| Compound | System | Theory | Coherence fraction κC/(κP + κC) at 300 K from r2SCAN BTE calculations with one element's mass modified [%] | r2SCAN BTE 4ph share of heat-carrying phonon scattering at T = 300 K with mass substitution on one element [%] | Mean free path above which phonons carry half of the heat at 300 K (Boltzmann transport equation, r²SCAN, altered mass for one element) [nm] | r2SCAN phonon thermal conductivity in the a direction at 300 K from Boltzmann transport theory with one element's mass artificially altered [W/m-K] | b-direction κph at 300 K from the Peierls–Boltzmann equation at the r²SCAN level, with one element assigned a different atomic mass [W/m-K] | κph ∥ c (300 K, phonon BTE, DFT-r2SCAN, modified mass for one element) [W/m-K] |
|---|---|---|---|---|---|---|---|---|
| orthorhombic distrontium germanide | temperature: 300, mass of: Ge, mass: 12.0 | Boltzmann equation in r²SCAN, with Ge's mass set to 12 | 8.53 | 9.2 | 13.8 | 1.52 | 1.83 | 1.64 |